Computed values

| Crystal | Case | Functional | Remark | Ground-state Bader charge of Mo [e] | Bader charge of Mo with the core hole (hole charge included) [e] |
|---|---|---|---|---|---|
| O(2×1)/Mo(110) with threefold-hollow adsorption at θ_O = 0.5 | surface Mo atom (bonded to 2 H, O and 10 Mo, and to B of the adsorbate; 1.1 Å below the adsorbate-free surface's top heavy atom) beside reacted B2H6 (split into B2H5 (on Mo and O) and H (on Mo)), coverage 0.89 per nm² | r2SCAN on r2SCAN+rVV10 geometries | other products may be lower | 0.46 | 0.00 |